Computed values

the cesium potassium nickel chloride CsKNiCl₅ (Imm2) was studied in hybrid DFT (HSE06), where its volume per atom equals 31.8 Å3/atom.

Within MACE-MPA-0 (machine-learned potential), AlGa₄BN₄Sb₂ (Cm) is found to have a volume per atom of 15.2 Å3/atom.